First-principles data

GePdTe3 (C2/m, #12) by HSE06 hybrid DFT -> onset energy of strong light absorption (abs. coeff. 10/μm) 1.554 eV, reflectivity at 589 nm 46.33 %, optical constant n at 589 nm 4.490, absorption index k at 589 nm 1.823, optical constant n at 193 nm 1.753, absorption index k at 193 nm 2.057
BaCoP2V (I-4m2, #119), at a pressure of 6 GPa by MN15-L -> density of states N(E) averaged over approximately EF ± 0.2 eV 0.460 states/eV per atom, degree of spin polarisation around EF -39.51 %, largest atomic spin magnetic moment 1.425 μ_B